Calculated properties

RPBE gives Sn diffusion along the coincidence interface of Cu(111) with Ti(0001) (matched at 4:3 surface cells, rotated by 30°, Ti strained by -0.6% and -0.6%) (remark: the same calculation in r2SCAN missed its lab check; an idealized interface) a segregation energy, E$_{seg}$, with respect to the most stable bulk site in Cu (negative for attraction) of -0.28 eV. RPBE predicts that F diffusion along the coincident-site Cu(111)/Si$_{3}$N$_{4}$(0001) heterointerface (β-Si$_{3}$N$_{4}$) (domain-matched at 9:1 surface unit cells, 0° twist, Si$_{3}$N$_{4}$ carrying strains of -0.3% and -0.3%) (remark: the same calculation in r2SCAN missed its lab check; an idealized interface) has a segregation energy, E$_{seg}$, with respect to the most stable bulk site in Cu (negative for attraction) of -2.54 eV. r2SCAN meta-GGA gives GB diffusion of Ru in the Σ5 (210)[001] symmetric tilt GB of fcc Cu (remark: this method missed its lab check) a segregation energy, E$_{seg}$, with respect to the most stable bulk site in Cu (negative for attraction) of -0.08 eV. DFT (PBEsol) predicts that interfacial diffusion of Al at the Cu(111)/Mo(110) coincidence interface (10:8 surface cells in registry, relative rotation 5.3°, molybdenum strained by 0.3% and -1.7%) (remark: the same calculation in r2SCAN missed its lab check; an idealized interface) has a segregation energy, E$_{seg}$, with respect to the most stable bulk site in Cu (negative for attraction) of -0.18 eV. RPBE+D4 predicts that Ti diffusion along the coincidence interface of Cu(111) with two sheets of graphene (matched at 12:13 surface cells, rotated by 16.1°, graphene strained by -1.5% and -1.5%) (remark: the same calculation in r2SCAN missed its lab check; an idealized interface; its electronic state is unsure; its dispersion energy is unsure) has a segregation energy, E$_{seg}$, with respect to the most stable bulk site in Cu (negative for attraction) of -0.20 eV. DFT (PBEsol) gives C diffusion along the coincidence interface of Cu(111) with C-terminated 3C-SiC(-1-1-1) (domain-matched at 13:9 surface unit cells, 13.9° twist, SiC carrying strains of -1.4% and -1.4%) (remark: the same calculation in r2SCAN missed its lab check; an idealized interface) a segregation energy, E$_{seg}$, with respect to the most stable bulk site in Cu (negative for attraction) of -0.21 eV. DFT (PBEsol) gives interfacial diffusion of N at the Cu(111)/Ru(0001) coincidence interface (13:12 surface cells in registry, relative rotation 16.1°, ruthenium strained by -2.7% and -2.7%) (remark: the same calculation in r2SCAN missed its lab check; an idealized interface; metastable, as the host can rebuild around the defect) a segregation energy, E$_{seg}$, with respect to the most stable bulk site in Cu (negative for attraction) of -1.76 eV. RPBE+D4 gives Co diffusion along the coincidence interface of Cu(111) with two sheets of 2H-MoS2 (domain-matched at 19:12 surface unit cells, 6.6° twist, MoS$_{2}$ carrying strains of -0.2% and -0.2%) (remark: the same calculation in r2SCAN missed its lab check; an idealized interface) a segregation energy, E$_{seg}$, with respect to the most stable bulk site in Cu (negative for attraction) of -0.23 eV.